Computed values

1. ordered K0.5Rb2.5AgBr2 (C2/m): HSE d$_{min}$(Rb–first shell) 3.448 Å, distance from rubidium to the furthest atom in its first coordination sphere 3.656 Å
2. rhombohedral RbAuF$_6$ (#148), (0001) biaxial strain, ε$_∥$ = +1%, ε$_⊥$ = 0: HSE d$_{min}$(Rb–first shell) 3.072 Å, distance from rubidium to the furthest atom in its first coordination sphere 3.138 Å